Compound & Space group & Theory & Remark & Result \\
\hline
BiScO3 & R3m & r²SCAN & signs depend on the cell's orientation & piezoelectric stress coefficient (e15) 1.65 C/m²; piezoelectric stress coefficient (e22) -0.49 C/m²; piezoelectric stress coefficient (e31) 1.21 C/m²; piezoelectric stress coefficient (e33) 1.13 C/m² \\
AlCd2AgS4 & I-42m, No. 121 & r²SCAN & signs depend on the cell's orientation & piezoelectric stress coefficient (e14) -0.36 C/m²; piezoelectric stress coefficient (e36) -0.23 C/m² \\
ordered Hg0.5Cd0.5S & P-4m2, No. 115 & r2SCAN+rVV10 and r2SCAN & signs depend on the cell's orientation & piezoelectric stress coefficient (e15) -0.61 C/m²; piezoelectric stress coefficient (e31) -0.47 C/m² \\
InScAg2S4 & I-4, No. 82 & r²SCAN & signs depend on the cell's orientation & piezoelectric stress coefficient (e14) 0.27 C/m²; piezoelectric stress coefficient (e15) -0.01 C/m²; piezoelectric stress coefficient (e31) -0.01 C/m²; piezoelectric stress coefficient (e36) 0.20 C/m² \\
Cu3O6As & Cmc21, No. 36 & r2SCAN and HSE06 & signs depend on the cell's orientation & piezoelectric stress coefficient (e15) -0.01 C/m²; piezoelectric stress coefficient (e24) 0.01 C/m²; piezoelectric stress coefficient (e31) 0.71 C/m²; piezoelectric stress coefficient (e32) 0.12 C/m²; piezoelectric stress coefficient (e33) 0.66 C/m² \\
SnZrSi2O7 & C2, No. 5 & r²SCAN & signs depend on the cell's orientation & piezoelectric stress coefficient (e34) 0.12 C/m²; piezoelectric stress coefficient (e36) -0.27 C/m² \\
VCu3Se4 & P-43m, No. 215 & r²SCAN & signs depend on the cell's orientation & piezoelectric stress coefficient (e14) -0.13 C/m² \\
Fe2YBa3O9 & P3m1, No. 156 & r2SCAN+U and HSE06 & signs depend on the cell's orientation & piezoelectric stress coefficient (e15) -0.16 C/m²; piezoelectric stress coefficient (e22) 0.10 C/m²; piezoelectric stress coefficient (e31) -0.51 C/m²; piezoelectric stress coefficient (e33) -0.19 C/m² \\
EuIr4In2Ge4 & I-42m & PBEsol+U & signs depend on the cell's orientation & piezoelectric stress coefficient (e14) 0.35 C/m²; piezoelectric stress coefficient (e36) -0.01 C/m² \\
Al2MgTeSe3 & P1, No. 1 & r2SCAN+rVV10 and r2SCAN & signs depend on the cell's orientation & piezoelectric stress coefficient (e11) -0.04 C/m²; piezoelectric stress coefficient (e12) -0.02 C/m²; piezoelectric stress coefficient (e13) -0.04 C/m²; piezoelectric stress coefficient (e14) 0.14 C/m²; piezoelectric stress coefficient (e15) -0.02 C/m²; piezoelectric stress coefficient (e16) 0.00 C/m² \\
GaZn2AgSe4 & I-42m, No. 121 & r²SCAN & signs depend on the cell's orientation & piezoelectric stress coefficient (e14) -0.06 C/m²; piezoelectric stress coefficient (e36) 0.02 C/m² \\
NaSr3Be3(BO3)3F4 & R3m & r²SCAN & signs depend on the cell's orientation & piezoelectric stress coefficient (e15) -0.22 C/m²; piezoelectric stress coefficient (e22) 0.74 C/m²; piezoelectric stress coefficient (e31) 0.10 C/m²; piezoelectric stress coefficient (e33) 0.00 C/m² \\
CdCu2SiTeS3 & Cm, No. 8 & r²SCAN & signs depend on the cell's orientation & piezoelectric stress coefficient (e31) 0.10 C/m²; piezoelectric stress coefficient (e32) -0.14 C/m²; piezoelectric stress coefficient (e33) 0.12 C/m²; piezoelectric stress coefficient (e35) -0.06 C/m² \\
BiCa4PO & I4mm, No. 107 & r²SCAN & signs depend on the cell's orientation & piezoelectric stress coefficient (e15) -0.08 C/m²; piezoelectric stress coefficient (e31) -0.05 C/m²; piezoelectric stress coefficient (e33) 0.56 C/m² \\
BeCN2 & Cm, No. 8 & r2SCAN+rVV10 and r2SCAN & signs depend on the cell's orientation & piezoelectric stress coefficient (e31) -0.04 C/m²; piezoelectric stress coefficient (e32) -0.44 C/m²; piezoelectric stress coefficient (e33) 0.07 C/m²; piezoelectric stress coefficient (e35) -0.02 C/m² \\
Ag3NSeO3 & R3c, No. 161 & r²SCAN & signs depend on the cell's orientation & piezoelectric stress coefficient (e15) -0.10 C/m²; piezoelectric stress coefficient (e22) 0.05 C/m²; piezoelectric stress coefficient (e31) 0.16 C/m²; piezoelectric stress coefficient (e33) 0.80 C/m² \\